Simulation summary

Calculations on Fe migration by the interstitial mechanism in β-Si3N4 [P63/m] (path: the lowest for long-range travel along one line, charge 0) with r2SCAN meta-GGA (remark: the supercell may bias an open shell's anisotropy; not checked against measurements) yield a slope of the migration barrier with tensile biaxial strain in the (001) plane of -69 meV/%, a slope of the migration barrier with tensile strain under uniaxial stress along [100] (minimum over orientations) of -38 meV/% and a slope of the migration barrier with tensile strain under uniaxial stress along [100] (maximum over orientations) of -7 meV/%. With transition-state theory on r2SCAN-D4//PBE0-D3(BJ), we obtain for the gas-phase reaction Zr(nPr)Cl3 → ZrHCl3 + propene (remark: not checked against measurements; the saddle lies below the separated products) a log10 of the high-pressure rate constant in s⁻¹ (200 °C) of 0.9, a log10 of the high-pressure rate constant in s⁻¹ (300 °C) of 3.0 and a log10 of the high-pressure rate constant in s⁻¹ (400 °C) of 4.5. With r2SCAN meta-GGA, we obtain for an O atom (bonded to 4 In; 3.96 Å from the defect) at an O vacancy holding one H (charge -1; as H on metal; the missing O was bonded to 3 In; nearest metals In at 2.1 Å, In at 2.1 Å, In at 3.1 Å, In at 3.6 Å and Ga at 3.7 Å) in amorphous indium gallium zinc oxide with an atomic ratio of In:Ga:Zn = 10:1:1 (remark: not checked against measurements; a learned potential made the glass; it may ionize in a larger cell; metals trap two of the electrons, and in HSE06 such forms are almost never as stable as charge +1; includes a lasting rearrangement of the glass; without the cell's charged background, about 0.2 eV higher per unit of positive charge; with the core hole its sign may differ) an initial-state O 1s binding-energy shift (relative to its element's mean in the defect-free film) of -0.07 eV and an initial-state O 1s binding-energy shift (relative to the same atom without the defect) of -0.10 eV. Calculations on the etch step (*Ge)GeHCl2 + HF(g) → *GeH + GeHCl2F(g) (HF breaking the last Ge-Ge back bond) on H-terminated Ge(111) (one H per surface Ge atom) (cell area 1.25 nm²) with RPBE//r2SCAN+rVV10 (remark: r2SCAN+rVV10 missed its lab check on barriers) yield an activation barrier (from the adsorbed state) of 1.98 eV, a transition-state energy (relative to the separated reactants) of 1.93 eV and a reverse barrier (from the adsorbed products) of 1.82 eV. With r2SCAN meta-GGA, we obtain for Al-Ir divacancy in Al$_3$Ir intermetallic [P6$_3$/mmc] (remark: this method missed its lab check on diffusion in compounds; a lower path may exist; may not be converged with the cell's size; the crystal distorts easily, so it may depend on the cell) a migration barrier (along c) of 3.77 eV and a migration barrier counted from the lowest metastable state on its path (along c) of 3.66 eV. Calculations on an isolated Ba⁰–Re⁰ atom pair (lowest-energy electronic solution found, vs. two non-interacting atoms) with scalar-relativistic CCSD(T) (remark: not checked against measurements) yield an interaction energy (0.4 Å apart) of 8790.6 eV, an interaction energy (0.8 Å apart) of 833.2 eV, an interaction energy (0.9 Å apart) of 516.2 eV, an interaction energy (1 Å apart) of 326.6 eV and an interaction energy (1.1 Å apart) of 208.3 eV. Calculations on the gas-phase abstraction Ru(EtCp)(dmpd) + H → Ru(cyclo[C(CH2CH2)CHCHCHCH])(dmpd) + H2 (dmpd: 2,4-dimethylpentadienyl) with r2SCAN-D4//ωB97X-D3(BJ) (remark: the same calculation in ωB97M-V missed its lab check on transition metals' reaction enthalpies) yield a reaction enthalpy at 298 K of 25.2 kJ/mol. Calculations on the Cu adatom on fcc Cu(111) (ideal cut) with r2SCAN meta-GGA (remark: not checked against measurements) yield a formation energy (against the bulk) of 0.89 eV. Calculations on Dy-substituted polar orthorhombic Hf$_{0.5}$Zr$_{0.5}$O$_2$ with Dy on 6.25% of cation sites and 1.56% of the O sites vacant to compensate it (zero stress, one Hf$_{15}$Zr$_{15}$Dy$_2$O$_{63}$ SQS supercell, coherent switching, oxygen moving across the cation planes, Pbcm pathway) with HSE06 on r2SCAN+rVV10 geometries (remark: 4f levels left out) yield a calculated band gap (at the transition state) of 4.86 eV. Calculations on the gas-phase dissociative electron attachment e⁻ + SiMe3(OPh) → SiMe3⁻ + OPh with r2SCAN-D4//ωB97X-D3(BJ) (remark: not checked against measurements) yield a thermochemical threshold energy at 0 K of 3.35 eV. With rev-vdW-DF2//PBE0-D3(BJ), we obtain for the gas-phase reaction WOCl2 → WCl2 + O (remark: not checked against measurements; a ground state's spin is unsure) a reaction enthalpy at 298 K of 797.0 kJ/mol. Calculations on Si on Hf's site (3.4 Å into the monoclinic HfO2(010) from the electrode's outer plane; nearest its centre are Si at 0.0 Å, O at 1.7 Å and O at 1.7 Å) in a stack of monoclinic HfO$_2$(010) slab contacted on both sides by TiN(001), with a surplus of 7.5 O atoms nm⁻² with PBEsol on r2SCAN geometries (remark: atoms' shifts narrowly missed their lab check; one small model of the interface) yield an initial-state Hf 4f binding-energy shift caused by the defect (one atom 3.4 Å from the defect's centre) of 0.00 eV, an initial-state Hf 4f binding-energy shift caused by the defect (one atom 3.5 Å from the defect's centre) of 0.07 eV and an initial-state Ti 2p binding-energy shift caused by the defect (one atom 3.6 Å from the defect's centre) of 0.20 eV.